{"formula": "MgScCu2", "case": "(10-10) slab, thickness ≈ 11 Å, indices referred to the ordered cell, Au substituted for the outermost Cu", "xc": "PBEsol", "computed band gap Eg [eV]": 0.0}